First-principles data

With SevenNet-l3i5 (machine-learned potential), we obtain for SrPtZn (P6$_{3}$/mmc) (at the lattice parameters of BaPtZn) (remark: without LO-TO splitting) a top optical phonon of 144 cm⁻¹.

Calculations on Y$_{3}$CuGa$_{2}$Al$_{3}$ (P$\bar{6}$2m) with LDA yield a density of states within about 0.2 eV of the Fermi level of 0.403 states/eV per atom.